DFT results

PET-OMAD-S (machine-learned potential) predicts that rutile O$_{2}$Sn (relaxed from the Pnnm structure) has an energy relative to the rutile phase of 0.000 meV atom⁻¹.